Crystal; System; Method; Remark; E_B(Hf 4f7/2) (adsorbate-free surface E_vac = 0, calibrated to one experimental line) [eV]
hydroxylated monoclinic HfO2(-111) surface (2.3 terminal OH/nm², 2.3 bridging OH/nm²); "surface Hf atom (bonded to 6 O, and to 2 F of the adsorbate; 2.0 Å below the adsorbate-free surface's top heavy atom) beside the adsorbed product of the step O-MoF5* + H2O → O-MoF4(OH)* + HF (earlier: MoF6 binds at O-H and loses F as HF), at a coverage of 0.76/nm²"; HSE06 ΔSCF on r2SCAN+rVV10 geometries; "its lab check passed, but had no case like this; its calibration, in a metal, may not carry over; the product may have lower forms; less sure for a transition metal in a compound"; 21.71